| Crystal | Space group | Case | Theory | Remark | Result |
|---|---|---|---|---|---|
| gallium nitride | - | Pb substituting for Ga, defects of charge -1 at 1×10²⁰ cm⁻³, no scattering by free electrons or holes, mean over crystal directions | HSE06 (partly with r2SCAN force constants) + T-matrix and Boltzmann transport | the same calculation in r2SCAN missed its lab check on dopants that give free carriers; the defect's scattering is probably a little low | lattice thermal conductivity at 300 K (with only the defect's force-constant change) 106 W/(m K) |
| rock-salt CaO with 1 Zn for Ca in 16 formula units | - | stress-free, space group I4mm, pseudocubic axes a ≤ b ≤ c | r2SCAN+rVV10 | not checked against measurements; functionals give different space groups | lattice constant a 4.746 Å; lattice constant b 4.746 Å; lattice constant c 4.747 Å; volume per formula unit 26.73 Å³ |
| interstitial H near the interface of HfO2 on Si(001) | - | 0.5 Å into the Si from interface 2, the lower (001) face of Si against HfO2, bonded to 1 O at charge +1, bonded to 2 Hf at charge -1 | TASK | one site in one model; one charge is only metastable; its depth differs with its charge; the same calculation in HSE06 missed its lab check | transition level above valence band of Si (+1/0) 1.92 eV; transition level above valence band of Si (0/-1) -0.41 eV |
| interstitial H in amorphous Ga-Zn oxide (Ga:Zn = 1:5) | - | 150-atom sample no. 2 | r²SCAN | a learned potential made the glass; the activation energy is too high, to judge by measurements | long-range migration barrier from the deepest site (charge +1) 1.62 eV |
| amorphous InGaZnO4 with 6.9 OH per nm² | - | reaction O-H* + Si(OEt)4 → O-Si(OEt)3* + EtOH (first ligand exchange), 1.16 nm² cell | HSE06-D3(BJ)//r2SCAN+rVV10 | r2SCAN+rVV10 missed its lab check on barriers; a more strongly bound state lies off this path; one patch of a glass that a learned potential made | activation barrier (largest rise from a minimum to a saddle) 0.77 eV |
| Zn-S bond breaking by OH⁻(aq) in ZnS modeled as a Zn(OH)(H2O)2-SH cluster | - | hydrolytic pathway, 1 M etchant, 3 added explicit waters | LC-ωPBE-D3(BJ)/SMD//B3LYP-D4 | this method missed its lab check; the change with temperature is unreliable; the metal has fewer neighbors than in many solids, so may react far more easily than its film; the metal may hold too few waters; ωB97M-V's barriers on metals are below measured ones | log10 of the Eyring rate per bond in s⁻¹ (80 °C, 1 mol/L of etchant) 3.5 |
| orthorhombic Hf0.5Zr0.5O2(100) slab supported on non-crystalline SiO2 | - | O atom (bonded to 2 Si at 1.60 to 1.67 Å with an angle of 119°; 4.6 Å from the defect's centre; 1.8 Å into the amorphous SiO2 from the interface) at an O vacancy with 2 La in place of Hf and Zr beside it (charge 0; 0.8 Å into the orthorhombic Hf0.5Zr0.5O2 from the interface) in a stack | HSE06 ΔSCF | atoms' shifts narrowly missed their lab check; one small model of the interface; the alloy is an ordered stand-in; includes a wider rearrangement of the stack; atoms move off their sites | core-level O 1s binding-energy shift (relative to the same atom without the defect) 2.38 eV |
| AbbA/CaaC/AccA-stacked 3-layer GaSe | - | site letters run upward through the stack, cations lowercase and anions uppercase | rev-vdW-DF2 | not checked against measurements; sensitive to the choice of valence shells | interlayer binding energy (per interface) 15.55 meV/Å² |
| bare (111)-oriented copper surface | - | O atom (bonded to C; O-C 1.17 Å; one of 6 alike) of intact adsorbed Co2(CO)8, adsorbed at a surface density of 1.14 × 10¹⁴ per cm² | RPBE ΔSCF on r2SCAN+rVV10 geometries | not checked against measurements; at best metastable, as a reacted form is lower | core-level O 1s binding-energy shift (relative to O bonded to C in gaseous Co2(CO)8, a weighted mean over 7 such atoms, after adding the adsorbate-free surface's work function) -3.29 eV |
| monoclinic HfO2 | P21/c | W on Hf's site next to interstitial H, charge -1, spin 1, about C1 symmetry, nucleus: O with 1 W at 2.01 Å and 2 Hf at 2.01 to 2.08 Å, 2.01 Å from the atom with the most spin | r2SCAN on HSE06 geometries | in a test radical the isotropic part was over 25% off the all-electron value | isotropic ¹⁷O hyperfine coupling a -5.96 MHz; axial ¹⁷O hyperfine coupling b (A∥ = a + 2b) 2.55 MHz |
| β-phase ZrF4(100) | - | ligand transfer F* + SiFCl3 → Cl* + SiF2Cl2, which hands Cl to a top Zr atom (originally bonded to 6 F), lateral cell area of 1.54 nm² | rev-vdW-DF2//r2SCAN+rVV10 | not checked against measurements | adsorption energy before reaction (negative if bound) -0.50 eV; reaction energy (from the separated reactants to the adsorbed products, before desorption) -0.34 eV; reaction energy (from the separated reactants to the separated products, in the surface's lowest form found) -0.22 eV |
| Ga dangling bond back-bonded to three As atoms near the HfO2/GaAs(110) interface | - | 1.0 Å into the GaAs from interface 2, the lower (110) face of GaAs against HfO2, total charge 0, reaction: Ga• + H2O → Ga-OH + H | HSE06 | one path at one site in one model; the dangling bond's spin starts on another atom; the released atom ends up bonded, not free; not checked against measurements | energy of the transition state relative to the neutral dangling bond alone and H2O in the gas 0.69 eV; energy of the final state relative to the neutral dangling bond alone and H2O in the gas -0.23 eV |
| gas-phase proton-transfer reaction AlCl3 + HBr → AlBrCl2 + HCl | - | - | ωB97M-V//ωB97X-D3(BJ) | this method missed its lab check on activation energies; the saddle lies below the separated products | activation enthalpy at 298 K (from separated reactants, singlet path) -9.6 kJ/mol |
| the aqueous cleavage of the Zn-O bond of Zn(OH)(H2O)2-OIn(OH)2(H2O) (a cluster model of an oxide of In, Ga, Zn or Sn, such as IGZO or ITO) by H2O2 (keeping its O-O bond) | - | 3 further explicit waters, etchant at 1 mol/L, a path on which the metal first binds the new group | LC-ωPBE-D3(BJ)/SMD//B3LYP-D4 | this method missed its lab check; the change with temperature is unreliable; the metal has fewer neighbors than in many solids, so may react far more easily than its film; the metal may hold too few waters; ωB97M-V's barriers on metals are below measured ones; forms with a further bridge, which can be much lower, were left out | log10 of the Eyring rate per bond in s⁻¹ (80 °C, 1 mol/L of etchant) 6.9 |
| scandium nitride | Fm-3m | stretched along [111], otherwise unconstrained | r²SCAN | past the first instability in r2SCAN | distance between the Sc-N neighbours that the load stretches most (at 25% tensile strain) 2.436 Å; distance between the Sc-N neighbours that the load stretches most (at 27.5% tensile strain) 2.461 Å; distance between the Sc-N neighbours that the load stretches most (at 30% tensile strain) 2.486 Å; distance between the Sc-N neighbours that the load stretches most (at 32.5% tensile strain) 2.510 Å; distance between the Sc-N neighbours that the load stretches most (at 35% tensile strain) 2.534 Å; distance between the Sc-N neighbours that the load stretches most (at 37.5% tensile strain) 2.558 Å |
| O interstitial close to the Si(001)/HfSiO4 interface | - | 0.5 Å into the Si from interface 2, the lower (001) face of Si against HfSiO4, bonded to 2 Si at charge 0 | HSE06 | one site in one model | net spin moment (charge state 0) 0.00 μB; length of the O atom's shortest bond, to Si (charge state 0) 1.620 Å; intrinsic atomic orbital (IAO) charge of the O atom (charge state 0) -0.89 e |
| TiN(111) with a full monolayer of NH in the next-layer N positions | - | reaction N-H* + SiH2(NEt2)2 → N-SiH2(NEt2)* + HNEt2 (first ligand exchange), 0.93 nm² slab cell | rev-vdW-DF2//r2SCAN+rVV10 | r2SCAN+rVV10 missed its lab check on barriers; a higher saddle may lie on the way; crowded by its periodic images; the by-product is still bonded | reverse barrier (from the adsorbed products) 0.14 eV |
| bare In0.5Ga0.5As(110) | - | etch step HCl(g) → Cl (on 1 In) + H (on 1 As) (HCl splitting its H-Cl bond, starting over In and As), 1.46 nm² cell | r2SCAN+rVV10 | the alloy is an ordered stand-in | zero-point correction to the adsorption energy before reaction 0.02 eV; zero-point correction to the reaction energy (from the separated reactants to the product) 0.05 eV |
| layered hexagonal AlN co-doped with 16.7 cat% Li and 16.7 cat% Ta, held flat | - | 0 GPa, Al32Li8Ta8N48 quasirandom supercell, single configuration | r2SCAN+rVV10 | not checked against measurements | energy relative to the wurtzite phase 37.5 meV per formula unit |
| vacuum-separated Hf0.5Zr0.5O2 (011) slab containing 8 cation planes and constructed from the non-centrosymmetric orthorhombic structure (space group Pca2_1) | - | polar axis c, Hf and Zr in alternate planes, with 1 × (O added as a peroxide) on each face per 37 Å² cell, faces named by its polarization as cut | r2SCAN+rVV10 | not checked against measurements; the film left that phase as it relaxed, and what it became depends on the search | excess stress per face along the cell's 5.25 Å edge (positive if tensile) -4.56 N/m; excess stress per face perpendicular to the cell's 5.25 Å edge (positive if tensile) 5.93 N/m; magnitude of the shear excess stress per face along the cell's 5.25 Å edge 0.17 N/m |
| Ga vacancy near the interface between Al2O3 and In0.5Ga0.5As(110) | - | IF 1, upper (110) In0.5Ga0.5As face against Al2O3, depth 1.0 Å in In0.5Ga0.5As, NN: 3 As, 1 O | HSE06 | one site in one model; one charge is only metastable; the defect moves or rebonds away from this site; includes a wider rearrangement of the stack; not converged with the cell's size; this method missed its lab check | transition level above valence band of amorphous Al2O3 (+3/+1) 3.87 eV; transition level below conduction band of amorphous Al2O3 (+3/+1) 1.57 eV; transition level above valence band of In0.5Ga0.5As (+2/+1) -0.29 eV; transition level below conduction band of In0.5Ga0.5As (+2/+1) 0.81 eV; transition level above valence band of amorphous Al2O3 (+2/+1) 3.81 eV; transition level below conduction band of amorphous Al2O3 (+2/+1) 1.63 eV |
| antipolar Pbca-ZrO2 with 3.12% of the host cations replaced by beryllium and 1.56% of the oxygen sites left vacant to compensate | - | +2% biaxial strain relative to the polar phase's (001) plane, lowest-energy orientation for this phase, one Zr31BeO63 SQS cell | HSE06 on r2SCAN+rVV10 geometries | not checked against measurements | energy relative to the polar Pca21 film -6.9 meV per formula unit |
| α-gallium oxide | R-3c | Be substituting for Ga | DD-RSH-CAM | a charge may not be stable; this method missed its lab check on levels | emission width at 300 K (electron capture at charge 0) 0.75 eV |
| the reaction H2O* + O* → 2 OH* on Al/Rh-terminated RhAl(110) precovered with 8.9 O per nm² | - | 1.01 nm² cell | harmonic transition-state theory on r2SCAN+rVV10//rev-vdW-DF2 | the same calculation in rev-vdW-DF2 missed its lab check on clean surfaces' barriers; the surface itself rearranges; the layer rearranges into a higher form than its reference, and a lower one may exist; may include a further rebuilding of the surface | log10 of the forward rate constant in s⁻¹ (200 °C, per site at unit coverages) 9.4; log10 of the forward rate constant in s⁻¹ (300 °C, per site at unit coverages) 10.0; log10 of the forward rate constant in s⁻¹ (400 °C, per site at unit coverages) 10.4; log10 of the backward rate constant in s⁻¹ (300 °C, per site at unit coverages) 0.9 |